Computed values

[GGA-PBE] Nb₃HfO₈ (space group Pmm2, orthorhombic) (remark: doubtful): density of states within about 0.4 eV of the Fermi level = 0.752 states/eV per atom
[GGA-PBEsol] Ti₂WHfO₈ (space group Pmmm, orthorhombic), +2.4% biaxial (001) strain at constant perpendicular cell length (remark: doubtful): density of states within about 0.4 eV of the Fermi level = 0.448 states/eV per atom, spin polarisation near the Fermi level = 32.72 %, largest spin moment on one atom = 0.438 μB
[DFT-LDA] Al₃B₃N₄Sb₂ (space group Cm, monoclinic): density of states within about 0.4 eV of the Fermi level = 0.104 states/eV per atom
[DFT-LDA] Ti₆C₅ (space group C2/m, monoclinic), using the Hf₆C₅ cell parameters: density of states within about 0.4 eV of the Fermi level = 0.518 states/eV per atom
[PBE+rVV10L] LiV2O4 (space group P21/m), -4.5% uniaxial strain along [001]: density of states within about 0.4 eV of the Fermi level = 0.516 states/eV per atom, spin polarisation near the Fermi level = 92.46 %, largest spin moment on one atom = 1.391 μB
[optB88-vdW] Mn5Si3-type pentaniobium trisilicide, at p = 8 GPa: density of states within about 0.4 eV of the Fermi level = 0.684 states/eV per atom
[GGA-PBE] NbTaC₂ (space group P3m1, trigonal): density of states within about 0.4 eV of the Fermi level = 0.431 states/eV per atom
[GGA-PBE] NbVN2 (space group P-6), +3% biaxial strain in the (0001) plane, other dimensions held: density of states within about 0.4 eV of the Fermi level = 0.211 states/eV per atom
[PW91] HgInO (space group Pmmm, orthorhombic), at p = 15 GPa: density of states within about 0.4 eV of the Fermi level = 0.351 states/eV per atom
[GGA-PBEsol] Ta₂HfC₃ (space group P2₁/m, monoclinic): density of states within about 0.4 eV of the Fermi level = 0.273 states/eV per atom, energy relative to the P2/m order = -9.332 meV/atom
[GGA-PBE] LiInSe (space group C2/m, monoclinic), at p = 4 GPa: density of states within about 0.4 eV of the Fermi level = 0.148 states/eV per atom
[GGA-PBEsol] Si₆C₅Ge (space group Cm, monoclinic), -4.5% biaxial (010) strain at constant perpendicular cell length: density of states within about 0.4 eV of the Fermi level = 0.086 states/eV per atom, mean in-plane stress, positive in tension = -25.01 GPa
[GGA-PBEsol] Ni₇Co₂Mn₃ (space group P2/m, monoclinic), ε_biax = -1.6% in the (001) plane: density of states within about 0.4 eV of the Fermi level = 1.260 states/eV per atom, spin polarisation near the Fermi level = 23.69 %, largest spin moment on one atom = 2.657 μB, energy relative to the unstrained cell = 7.488 meV/atom, mean in-plane stress, positive in tension = -7.283 GPa
[DFT-LDA] CuCo₇Ta₄ (space group C2/m, monoclinic): density of states within about 0.4 eV of the Fermi level = 1.348 states/eV per atom
[rev-vdW-DF2] MoWNb₂S₈ (space group Pmm2, orthorhombic), ε_biax = +1% in the (010) plane: density of states within about 0.4 eV of the Fermi level = 0.394 states/eV per atom, energy relative to the unstrained cell = 2.911 meV/atom, mean in-plane stress, positive in tension = 2.541 GPa
[GGA-PBEsol] Ti5Ge3 (space group P63/mcm), -3% uniaxial strain along [0001]: density of states within about 0.4 eV of the Fermi level = 0.677 states/eV per atom, energy relative to the unstrained cell = 12.13 meV/atom, uniaxial stress, positive in tension = -8.609 GPa
[TPSS] Fe₆TiSi₆ (space group Cmmm, orthorhombic) (remark: doubtful): density of states within about 0.4 eV of the Fermi level = 0.802 states/eV per atom, largest spin moment on one atom = 1.427 μB
[DFT-LDA] SnZrS₃Te (space group P3m1, trigonal), -1.5% biaxial (0001) strain at constant perpendicular cell length: density of states within about 0.4 eV of the Fermi level = 0.263 states/eV per atom, energy relative to the unstrained cell = 4.233 meV/atom, mean in-plane stress, positive in tension = -1.981 GPa
[GGA-PBEsol] Co₈NbTi₃ (space group P4̄m2, tetragonal): density of states within about 0.4 eV of the Fermi level = 1.421 states/eV per atom
[rev-vdW-DF2] V₄C₃Si (space group P6₃/mmc, hexagonal): density of states within about 0.4 eV of the Fermi level = 0.583 states/eV per atom
[GGA-PBE] AgCuAs2S2 (space group Pmn21), +1% biaxial strain in the (001) plane: density of states within about 0.4 eV of the Fermi level = 0.103 states/eV per atom, energy relative to the unstrained cell = 0.909 meV/atom, mean in-plane stress, positive in tension = 0.648 GPa
[PBE+D3(BJ)] W3TaS2Se6 (space group P3m1): density of states within about 0.4 eV of the Fermi level = 0.198 states/eV per atom
[GGA-PBEsol] In₄AuAg₇ (space group P6̄m2, hexagonal), at p = 8 GPa: density of states within about 0.4 eV of the Fermi level = 0.219 states/eV per atom
[r²SCAN+rVV10] ScB₇P₈ (space group Pmm2, orthorhombic): density of states within about 0.4 eV of the Fermi level = 0.117 states/eV per atom
[GGA-PBEsol] FeTaGe (space group P6̄2m, hexagonal), non-spin-polarized: density of states within about 0.4 eV of the Fermi level = 0.786 states/eV per atom, energy relative to the ferromagnetic start = 0.00 meV per Fe atom
[GGA-PBEsol] Ni₃CoSi₈ (space group Pmmm, orthorhombic), at p = 5 GPa (remark: doubtful): density of states within about 0.4 eV of the Fermi level = 0.175 states/eV per atom
[r²SCAN] V₆WN₇ (space group R3̄, rhombohedral): density of states within about 0.4 eV of the Fermi level = 0.668 states/eV per atom
[rev-vdW-DF2] Ti12Pb2TlSn (space group P-6m2): density of states within about 0.4 eV of the Fermi level = 1.253 states/eV per atom
[r²SCAN] Sc2AlGa3P6 (space group Cm), at 1.5 GPa: density of states within about 0.4 eV of the Fermi level = 0.214 states/eV per atom
[PBE+D3(BJ)] PtMoS₄ (space group P3̄m1, trigonal): density of states within about 0.4 eV of the Fermi level = 0.352 states/eV per atom
[DFT-LDA] V₂Zr₃S₂Se₈ (space group P3m1, trigonal): density of states within about 0.4 eV of the Fermi level = 0.472 states/eV per atom, spin polarisation near the Fermi level = 45.94 %, largest spin moment on one atom = 1.128 μB
[r²SCAN] MoTiN (space group F222, orthorhombic): density of states within about 0.4 eV of the Fermi level = 0.539 states/eV per atom, energy relative to the Imma order = 9.335 meV/atom